* trigonal PdNi2 (P-3m1, No. 164), (0001) plane strained biaxially by +1.5%: rMS-RPBEl density of states within about 0.2 eV of the Fermi energy 1.192 states/eV per atom, avg. Fermi velocity vF 3.084 10⁵ m/s, spin polarization around the Fermi energy -71.77 %, maximum atom-resolved spin moment 0.836 μB
* hexagonal Mg3PN3 (P63/mmc, No. 194), pressurized to 4.5 GPa: PBEsol+D3(BJ) V/N 12.2 Å³ per atom
* tetragonal LuYTl6 (P4/mmm, No. 123), +4.5% shear, axes [100] and [001]: r2SCAN meta-GGA density of states within about 0.2 eV of the Fermi energy 0.451 states/eV per atom, energy relative to the unstrained structure 3.872 meV/atom, tangential stress 1.038 GPa
* orthorhombic CoAg2Ni6Cu6 (Fmm2, No. 42), pressurized to 6 GPa: OFR2 net magnetization 0.31 μB per atom
* NiCo2CuAl4 (R-3m): MACE-MPA-0 (machine-learned potential) (remark: without LO-TO splitting) maximum zone-center phonon frequency (no LO-TO splitting) 323 1/cm
* MgBePb4S6 (Cm): DFT (PBEsol) enthalpy of formation -0.69 eV per atom
* tetragonal Cs2TeO2F4 (I4/mmm, No. 139), pressurized to 3 GPa: HSE06+BSE EB of the lowest-lying direct exciton 2.757 eV, energy of the lowest optically active exciton 3.177 eV
* tetragonal Cu2SiS4 (I-42m, No. 121): DFT (PBEsol) enthalpy of formation -0.37 eV per atom
* hexagonal Ag6InSn (P-6m2, No. 187): PET-OMAD-S (machine-learned potential) B0 92 GPa
* tetragonal K4Zn4As2BiSb (I4mm, No. 107): PET-MAD-S 1.6 (machine-learned potential) elastic tensor component C44 14.67 GPa, νH 0.239, speed of sound (longitudinal, polycrystalline) 3.243 km s⁻¹, vt (polycrystal) 1.900 km s⁻¹, Debye temperature from elastic constants 209.1 K
* cubic Nb6FeRu (Pm-3, No. 200): PET-OMat-S (machine-learned potential) B0 196 GPa
* rhombohedral Y2IrPd3 (R-3m, No. 166): DFT (PBEsol) density of states within about 0.2 eV of the Fermi energy 0.760 states/eV per atom
* trigonal BiMn2F9 (P-3m1, No. 164): r2SCAN meta-GGA V/N 16.7 Å³ per atom
* Ti3Pt2NiSi3 (P3m1), -2% uniaxial strain along [11-20]: B3PW91 computed bandgap 1.69 eV
* orthorhombic manganese tetraboride (Immm, No. 71), ↑↑↓ spin order: r²SCAN+rVV10 density of states within about 0.4 eV of the Fermi energy 0.090 states/eV per atom, spin polarization around the Fermi energy -1.19 %, maximum atom-resolved spin moment 0.729 μB, energy difference ΔE with respect to the FM-initialised solution -13.70 meV per Mn atom
* TaIr3Al2 (P4/mmm), at 10 GPa: HSE12s+SOC V/N 13.5 Å³ per atom